Simulation summary

Nb2Mo3 (P4/mmm) | GGA-PBEsol | lowest zone-center optical phonon frequency (negative if imaginary): 55.76 cm^-1
RbMgIrCl6 (P312) | GGA-PBEsol | lowest zone-center optical phonon frequency (negative if imaginary): 54.86 cm^-1
MgAg8Sn2 (C2/m) | GGA-PBEsol | lowest zone-center optical phonon frequency (negative if imaginary): 61.49 cm^-1
In2Al3P2As3 (C2) | PET-OMAD-S (machine-learned potential) | lowest zone-center optical phonon frequency (negative if imaginary): 68.65 cm^-1
Zr3NiCu2Al3 (P-62m) | SevenNet-l3i5 (machine-learned potential) | lowest zone-center optical phonon frequency (negative if imaginary): 103.3 cm^-1
PdAu3In (Cmcm) | MACE-MPA-0 (machine-learned potential) | lowest zone-center optical phonon frequency (negative if imaginary): 36.58 cm^-1
AlIn2Se3 (P1) | MACE-MPA-0+D3(BJ) (machine-learned potential) | lowest zone-center optical phonon frequency (negative if imaginary): 41.40 cm^-1
CdSn3Se4 (P4/mmm) | GGA-PBEsol | lowest zone-center optical phonon frequency (negative if imaginary): 21.62 cm^-1